Task: estimate the HSE06 hybrid DFT result for Al on Zn's site next to N on O's site in InGaZnO4 (P2/m) (Ga and Zn ordered in rows, charge +1, spin 1/2, on the O site with 2 Ga and 2 Zn at a mean 2.03 Å, about Cs symmetry, nucleus: In with 6 O at 2.15 to 2.23 Å, 3.19 Å from the atom with the most spin) (remark: the isotropic part lacks core polarization).
Answer: principal ¹¹⁵In hyperfine value (smallest in size) -20.0 MHz, principal ¹¹⁵In hyperfine value (middle in size) -20.0 MHz and principal ¹¹⁵In hyperfine value (largest in size) -21.2 MHz